crystal	symmetry	case	method	remark	result
polar orthorhombic (Pca21) Hf0.5Zr0.5O2 with Sc on 6.25% of the cation sites and compensating vacancies on 1.56% of the O sites	-	clamped to the polar phase's (111) plane at -2% biaxial strain, in its own lowest orientation, one quasi-random Hf15Zr15Sc2O63 cell	r2SCAN+rVV10	not checked against measurements	shortest edge of the pseudocubic cell 5.011 Å; middle edge of the pseudocubic cell 5.042 Å; longest edge of the pseudocubic cell 5.192 Å
Nb in place of one Si atom 3.1 Å below the Si-terminated C54-TiSi2(111) surface	-	axes a < b < c	rev-vdW-DF2	this method missed its lab check on pure metals; the clean surface is partly reconstructed	substitution energy (Nb taken from solid Nb, Si returned to solid Si) 0.91 eV; segregation energy (from the like site 4.4 Å deep, negative if this site is favored) -0.55 eV
one Ni atom on unsupported monolayer h-BN with a hole formed by removing one N and its three neighbours, its 6 rim atoms each bonded to one H	-	where it lands, in a periodic sheet of 74 atoms	r2SCAN+rVV10	-	highest filled level relative to the vacuum (on the atom's side) -4.24 eV; lowest empty level relative to the vacuum (on the atom's side) -2.89 eV
gas-phase dissociative ionization e⁻ + TaMeCl → TaMe⁺ + Cl + 2 e⁻	-	-	B2GP-PLYP-D3(BJ)//ωB97X-D3(BJ)	not checked against measurements; a ground state's spin is unsure	thermochemical threshold energy at 0 K 11.67 eV
vacancy-compensated Ca-doped Pca2₁ Hf0.5Zr0.5O2, Ca on 3.12% of cation sites and vacancies on 1.56% of O sites	-	(111) film at 0% biaxial strain, one quasi-random Zr16Hf15CaO63 cell, uniform polarization reversal with the polar and spacer layers swapping roles	r2SCAN+rVV10	-	mean travel of the anions relative to the cations 0.539 Å; effective charge of an anion over its travel -1.96 e
hydroxylated monoclinic ZrO2 (-111) surface with a bridging OH density of 4.5 nm⁻²	-	HfCl4 adsorbed on a full inhibitor layer of butylphosphonic acid (bound by BuPO3H2 + OH* → PC4H10O3* + H2O; 4.5 per nm²), 1.33 nm² cell	r2SCAN+rVV10	not checked against measurements; includes a rearrangement of the surface; the reference layer relaxed to a lower form	molecular adsorption energy (negative if bound) -1.32 eV
free pair of neutral iodine and platinum atoms	-	lowest electronic state found, head-on collision, by centre-of-mass energy	scalar-relativistic CCSD(T)	not checked against measurements; less sure, as one determinant describes the pair poorly	distance of closest approach (at 3000 eV) 0.567 Å
the gas-phase reaction Mo(MeCp)(CO)(NO) + Si(OH)(NH2)3 → MoH(OSi(NH2)3)(MeCp)(CO)(NO)	-	second reactant: a molecular model of a silanol on nitride; surface modeled: silicon nitride	transition-state theory with Eckart tunneling on PBE0-D3(BJ)//ωB97X-D3(BJ)	not checked against measurements; overstated, as the saddle lies below the reactants	log10 of the rate constant in cm³ molecule⁻¹ s⁻¹ (100 °C, high-pressure limit) -12.4; log10 of the rate constant in cm³ molecule⁻¹ s⁻¹ (200 °C, high-pressure limit) -13.3; log10 of the rate constant in cm³ molecule⁻¹ s⁻¹ (300 °C, high-pressure limit) -13.8; log10 of the rate constant in cm³ molecule⁻¹ s⁻¹ (400 °C, high-pressure limit) -14.2
a-Si3N4 with an areal density of 4.3 per nm² for NH2 and 4.3 per nm² for NH	-	MoCl5 adsorbed on a full inhibitor layer of trichloro(propyl)silane (bound by Si(nPr)Cl3 + H* → SiC3H7Cl2* + HCl; 2.6 per nm²), less one molecule per cell,, 1.16 nm² cell	r2SCAN+rVV10	one patch of a glass that a learned potential made; the slab has a lower form	shortest distance from the molecule's Cl to the surface's H 2.32 Å; shortest distance from the molecule's Mo to the surface's N 2.30 Å; height of the precursor's Mo above the undisturbed layer's top heavy atom -1.6 Å; net Bader charge of the adsorbed molecule -0.22 e
AlMe3 adsorbed on bare θ-TaN(0001), ending in Ta	-	coverage 1.12 per nm², intact	r2SCAN+rVV10	the surface is metastable, as it has a lower form; at best metastable, as a reacted form is lower in r2SCAN+rVV10	work function change on adsorption -1.06 eV
H/Si(100)-(2×1) (1 ML, one H per dimer atom)	-	Si atom (in Cl5Si2; bonded to 2 Cl and Si, and to Si of the surface) of the adsorbed product of the step Si-H* + Si2Cl6 → Si-Si(SiCl3)Cl2* + HCl (SiCl3 = trichlorosilyl), coverage 0.85 per nm²	r2SCAN+rVV10	the product may have lower forms	bond length Si-Cl 2.06 Å; bond length Si-Si 2.33 Å; bond length Si-Si (to the surface) 2.35 Å; height above the adsorbate-free surface's top heavy atom 2.0 Å
the gas-phase dissociation TaCl3(OMe)⁻ → TaCl3 + OCH3⁻	-	-	ωB97M-V//ωB97X-D3(BJ)	not checked against measurements; spin-contaminated; a ground state's spin is unsure	dissociation energy at 0 K 4.57 eV
SiOH on the Mo/Si-terminated (110) surface of tetragonal MoSi2	-	-	rev-vdW-DF2	this method missed its lab check	formation energy (against H2O(g), SiH4(g) and H2(g)) -1.37 eV
titanium silicocarbide	P63/mmc, no. 194	Ru_i migration	PBEsol on r2SCAN geometries	not checked against measurements	migration barrier (within the (001) plane) 0.94 eV; upper bound on the migration barrier (in all three dimensions) 8.29 eV; solution energy at the highest saddle (against bulk Ru) 1.79 eV
InGaZnO4 in the amorphous phase	-	O atom (of a hydroxyl; neighbours Ga at 1.95 Å (which has 5 O), Zn at 2.03 Å (5 O), In at 2.26 Å (5 O); H at 1.009 Å; 1.01 Å from the defect) at an O vacancy holding two H (charge +2; as one H on metal and a hydroxyl; the missing O was bonded to 2 In, 1 Ga and 1 Zn; nearest metals Ga at 2.0 Å, In at 2.2 Å, Zn at 2.5 Å, In at 2.5 Å and Zn at 3.2 Å)	DFT-r2SCAN	such values missed their lab check; a learned potential made the glass	quadrupole coupling C_Q of ¹⁷O -4.06 MHz; field-gradient asymmetry η 0.39
transition state for the gas-phase ligand-exchange reaction SiH2Cl2 + SiH2I2 → SiHCl2I + SiH3I	-	singlet path	ωB97X-D3(BJ)	-	Si-H distance (breaking bond) 1.59 Å; Si-H Mayer bond order (breaking bond) 0.49; Si-I distance (breaking bond) 2.76 Å; Si-I Mayer bond order (breaking bond) 0.63; Si-I distance (forming bond) 2.85 Å; Si-I Mayer bond order (forming bond) 0.53